Calculated properties

| crystal | space group | case | theory | remark | result |
|---|---|---|---|---|---|
| BN | P63/mmc | cleavage on the (10-10) plane, layered hexagonal structure, cut between atomic planes 1.44 Å apart, with B and N outermost on both sides, reconstructed in a cell of 2.50 × 13.05 Å | r²SCAN+rVV10 | not checked against measurements; the clean faces are a reconstruction, which may need heat to form; may depend on the slab's thickness; the slab may have begun to change phase, so it may depend on the thickness | relaxed work of separation (both faces together, for the lowest structure found in r2SCAN+rVV10) 3.65 J/m² |
| MoO₂Cl₂ adsorbate on Si(111) with a complete Si–F termination layer | - | molecularly adsorbed at 0.87 per nm² | rev-vdW-DF2//r²SCAN+rVV10 | not checked against measurements; an idealized termination | Ead (negative values indicate attraction to the surface) -0.33 eV |
| pristine (110) surface of rutile SnO₂ | - | ordered monolayer of the alcohol C12H26O (R-OH → RO* + H*, R = dodecyl, H* on a surface anion) | r²SCAN+rVV10 on rev-vdW-DF2 geometries | this kind of calculation missed its lab check; sensitive to the slab's thickness; at one density or more, protons moved, so the layer isn't quite the equation's product | most stable coverage by energy per molecule (among 2.33, 3.11 and 4.66) 2.33 molecules/nm² |
| HfO₂(001) (monoclinic, aminated, 3.8 bridging NH₂ + 3.8 bridging OH per nm²) | - | O atom (bonded to C, and to Hf of the surface; accepting an H bond from N) of intact adsorbed CO2, 0.95 nm⁻² coverage | PBEsol ΔSCF on r²SCAN+rVV10 geometries | its lab check passed, but had no case like this; the surface is metastable, as it has a lower form; at best metastable, as a reacted form is lower | binding energy Eb of the oxygen 1s level with respect to the vacuum level of the surface without adsorbates (calibrated to one measured line) 535.92 eV; oxygen 1s core-electron binding energy shift (ΔCEBE) from the same level in the substrate 1.11 eV |
| dissociation of adsorbed (CH₃)₂NNH₂ into adsorbed CH₃N(CH₂)NH₂ and H on Co(0001) | - | - | RPBE//rev-vdW-DF2 | - | reaction barrier measured from the adsorbed reactant 1.00 eV; transition-state energy referenced to the vapour-phase reactant 0.91 eV |
| Al(N(CH3)2)3 adsorbed on Al/Ni-terminated NiAl(110) precovered with 3.0 CH2CHCH2 per nm² | - | 1.64 nm² of surface per periodic cell | rev-vdW-DF2 | the layer rearranges into a higher form than its reference, and a lower one may exist | q_Bader(ads) -0.29 e; Δφ on adsorption 0.13 eV; highest unscaled harmonic adsorbate frequency ω_max 3037 cm-1 |
| clean α-Al₂O₃(0001) | - | reaction AlCl3(CH3CN)* + CH3CN(g) → AlCl3(CH3CN)2* at a top Al atom (originally bonded to 3 O), simulation cell with a 1.37 nm² cross-section parallel to the surface | HSE06-D3(BJ)//r²SCAN+rVV10 | not checked against measurements; a state may be metastable; crowded by its periodic images | reaction energy of ligand uptake -0.73 eV |
| OSG (SiCOH) with one methyl group per Si atom (modeled as Si₂₂C₂₂O₃₃H₆₆) | - | reaction Si-O + H2S → Si-SH + H-O of one molecule with one Si-O bond, site selected for a low-energy activated complex, Si–O distance 1.64 Å, first shell of 3 O and 1 C for the attacked Si and 2 Si for the leaving O, Si–O–Si = 127° | transition-state theory on r²SCAN+rVV10 | not checked against measurements; the glass is a bond-switching model; rough, as the saddle's unstable mode wasn't resolved; no tunnelling or back reaction | log10 prefactor (s⁻¹, incl. ZPE term, 900 °C) 10.5 |